Computed values

Li4GaSbO6 (C2)
functional: DFT-r2SCAN
formation energy: -2.09 eV per atom

Li2MnH4 (Pbam)
functional: DFT-r2SCAN
density: 2.01 g/cm³
energy above competing phases: 34 meV/atom
cohesive energy: 2.50 eV/atom

Cs3Al2F9 (R-3m)
functional: DFT-r2SCAN
density: 4.57 g/cm³
energy above competing phases: 111 meV/atom
cohesive energy: 4.69 eV/atom

La3Mn2Fe3O12 (R3)
functional: DFT-r2SCAN
remark: the magnetic order is undecided
largest atomic moment: 4.15 μB
magnetisation: 0.15 T
lead of parallel spins over the best other order: -164 meV per magnetic atom

Li2BaSrH6 (P4/mmm)
functional: DFT-r2SCAN
density: 3.43 g/cm³
energy above competing phases: 4 meV/atom
cohesive energy: 2.71 eV/atom

wurtzite MgSe
functional: r²SCANh
net magnetic moment: 0.00 μB per atom

C15 CaPd2 (Fd-3m)
functional: DFT-r2SCAN
bulk modulus: 105 GPa

Cs2HgPdF6 (P4/mmm)
functional: DFT-r2SCAN
net magnetic moment: 0.00 μB per atom